First-principles data

Formula; System; Functional; Remark; Result
interstitial H in amorphous In-Ga-Zn oxide (In:Ga:Zn = 1:1:2); 162-atom sample no. 6; r2SCAN + transition-state theory; "a learned potential made the glass; the activation energy is too high, to judge by measurements"; "diffusion activation energy of the defect (charge state +1, 100–400 °C) 1.18 eV; lg(D_0 / cm² s⁻¹), charge state +1, Arrhenius fit over 100–400 °C -1.9"
H interstitial defect in a low-density amorphous InGaZnO4 network (5.24 g cm⁻³); 168-atom supercell, sample 5; r2SCAN + transition-state theory; "a learned potential made the glass; the activation energy is too high, to judge by measurements"; "diffusion activation energy of the defect (charge state +1, 100–400 °C) 0.96 eV; lg(D_0 / cm² s⁻¹), charge state +1, Arrhenius fit over 100–400 °C -2.2"
V_O in amorphous In-Ga-Zn-O (In:Ga:Zn = 3:1:2 at. ratio); 168-atom supercell, sample 1; HSE06 (relaxed in HSE06) + transition-state theory with r2SCAN prefactors; "a learned potential made the glass; not checked against measurements; corrected for the glass's own relaxation"; "diffusion activation energy of the defect (charge state +2, 100–400 °C) 1.33 eV; lg(D_0 / cm² s⁻¹), charge state +2, Arrhenius fit over 100–400 °C -1.2"
interstitial H in amorphous Ga-Zn oxide (Ga:Zn = 1:1); 162-atom sample no. 4; HSE06 (relaxed in HSE06) + transition-state theory with r2SCAN prefactors; "a learned potential made the glass; the activation energy is too high, to judge by measurements"; "diffusion activation energy of the defect (charge state +1, 100–400 °C) 1.20 eV; lg(D_0 / cm² s⁻¹), charge state +1, Arrhenius fit over 100–400 °C -1.5"
hydrogen interstitial (H_i) in a-In-Ga-Zn-O with In:Ga:Zn = 1:2:1; 171-atom supercell, sample 3; HSE06 + transition-state theory with r2SCAN prefactors; "a learned potential made the glass; the activation energy is too high, to judge by measurements"; "diffusion activation energy of the defect (charge state +1, 100–400 °C) 1.27 eV; lg(D_0 / cm² s⁻¹), charge state +1, Arrhenius fit over 100–400 °C -1.0"
H interstitial in amorphous In-Zn-O (In:Zn = 1:2); 156-atom supercell, sample 2; HISS + transition-state theory with r2SCAN prefactors; "a learned potential made the glass; the activation energy is too high, to judge by measurements; corrected for the glass's own relaxation"; "diffusion activation energy of the defect (charge state +1, 100–400 °C) 1.42 eV; lg(D_0 / cm² s⁻¹), charge state +1, Arrhenius fit over 100–400 °C -0.8"
vacant O site in amorphous In–Ga oxide (In:Ga = 1:1); 180-atom supercell, sample 8; DD-PBE0 + transition-state theory with r2SCAN prefactors; "a learned potential made the glass; not checked against measurements"; "diffusion activation energy of the defect (charge state +2, 100–400 °C) 1.72 eV; lg(D_0 / cm² s⁻¹), charge state +2, Arrhenius fit over 100–400 °C -0.9"
hydrogen interstitial (H_i) in a-In-Ga-Zn-O with In:Ga:Zn = 3:2:1; 174-atom supercell, sample 4; HSE06 + transition-state theory with r2SCAN prefactors; "a learned potential made the glass; the activation energy is too high, to judge by measurements"; "diffusion activation energy of the defect (charge state +1, 100–400 °C) 1.16 eV; lg(D_0 / cm² s⁻¹), charge state +1, Arrhenius fit over 100–400 °C -2.0"